* free-standing brookite TiO$_2$ nanosheet with (001) faces and 6 cation layers, hkl in the 9.2 × 5.4 × 5.1 Å cell setting, 2 HF/50 Å² adsorbed on each face: one-shot HSE06 on r²SCAN+rVV10 orbitals and geometries (remark: not checked against measurements; these methods wrongly put other TiO2 phases below rutile) energy with respect to bulk rutile (P42/mnm) and gas-phase HF at 0 K -31.5 meV per cation, bulk energy difference ΔE (parent crystal minus P42/mnm rutile) -42.7 meV per cation